Simulation summary

LaAuAs [P63/mmc], (11-20) surface, 6.6 Å film by GGA-PBEsol => density of states within about 0.2 eV of the Fermi level 0.591 states/eV per atom
(010) C3Cr2Y2 surface [C2/m], d_slab = 6.7 Å by rMS-RPBEl => calculated band gap 0.0 eV
Fe4Pt2Pd2Ni [C2/m], (100) surface, 5.4 Å film by r²SCAN => magnetic moment 1.7 μB per atom
BaCuScSe3 [P2_1/m] by PET-MAD-S 1.6 (machine-learned potential) => shear modulus (Hill average) 28.78 GPa, Young's modulus (Hill average) 72.00 GPa, Poisson's ratio (Hill average) 0.251, longitudinal speed of sound in a polycrystal 4.040 km/s, transverse speed of sound in a polycrystal 2.329 km/s, elastic Debye temperature 262.7 K
RhTa5 [P4/mmm] by r²SCAN => formation energy -0.2 eV per atom
ScPdAg [Cmcm], neutral Sc vacancy, 36-atom cell by r²SCAN => density of states within about 0.4 eV of the Fermi level 0.458 states/eV per atom
Co2CrS4 [P-42m] by rVV10 => volume 19 Å³ per atom
CdK2S4Sn [C2], I_S center (site 2 of 2), dopant: I, 4.17% by r²SCAN => net spin moment of the cell 1 μB, largest spin moment on one atom 0.192 μB
CaAg2SiSe4 [I222], (100) surface, 7.0 Å film by GGA-PBEsol => electron affinity 4.1 eV
AuBi2In8, (100)-cut slab, film thickness ~8 Å, plane indexed on the ordered lattice by DFT-LDA (remark: doubtful) => density of states within about 0.2 eV of the Fermi level 0.599 states/eV per atom
TaW3S7Se [Cm], Sb substituting for S (site 2 of 7), 1 in 14 by rVV10 => density of states within about 0.4 eV of the Fermi level 0.427 states/eV per atom
(101) LaNi4Si2 surface [I4/mcm], d_slab = 5.1 Å by DFT-LDA (remark: doubtful: it includes the strain energy of another functional's geometry) => surface energy 1.8 J/m²
Ti2CoIrGe2 [Pmc21] by MS0 => density of states within about 0.4 eV of the Fermi level 0.671 states/eV per atom
Bi2GeSnTe5 [R3m], S_Te center (next to 6 Bi), 1-in-20 replacement by HISS => calculated widest gap near the Fermi level 0.327 eV, calculated gap between filled and empty levels 0.327 eV
(0001) MoTa2Ti6 surface [P-3], d_slab = 5.6 Å by GGA-PBEsol (remark: doubtful: the cells may differ in a second way, such as a distortion that only some of them made, so their differences needn't come from the stated change) => density of states within about 0.2 eV of the Fermi level 1.727 states/eV per atom
Ge3Hf5 [P6_3/mcm], In_Hf center (8-fold site), 1-in-20 replacement by GGA-PBEsol => substitution energy 2.2 eV
Ca3Mg4 [P63/m] by HSE (remark: doubtful: it includes the strain energy of another functional's geometry) => formation energy 0.0 eV per atom
Sc3Se2 [Pnma], Zr_Sc center (site 2 of 3), 1-in-24 replacement by HSE => density of states within about 0.4 eV of the Fermi level 0.383 states/eV per atom
Al4Co3Pt [Im-3m] by rVV10 => density of states within about 0.4 eV of the Fermi level 0.450 states/eV per atom, spin polarisation near the Fermi level 30.27 %, largest spin moment on one atom 0.543 μB
(110) Ag4Au surface [I4/m], d_slab = 4.5 Å by WC => work function 4.2 eV
MgWRh6 [P4/mmm], Mo substituting for W, 1 in 4 by GGA-PBEsol => substitution energy 0.1 eV
SnGe3 [P2/m], (100) surface, 6.8 Å film, hydrogen-capped by r²SCAN (remark: doubtful: a label or description may not fit the structure that was computed) => surface energy relative to the bulk and H2 molecules 0.288 J/m²
Hf2S4Te2Zr [P-3m1], Te_S (q = 0) center (next to 3 Hf), 36 atoms per supercell by r2SCAN+D3(BJ)-ATM => density of states within about 0.4 eV of the Fermi level 0.213 states/eV per atom
Au13Cu2 [P-1], Zn_Au center (site 6 of 7), 1-in-26 replacement by GGA-PBEsol => substitution energy -0.6 eV